DFT results

HSE12s predicts that MgRh5 (space group R32) has a bulk modulus of 230 GPa.
r2SCAN+SOC gives As2 Ga3 In1 Sb2 (space group R3m, no. 160) a density of states within about 0.2 eV of the Fermi level of 0.017 states/eV per atom.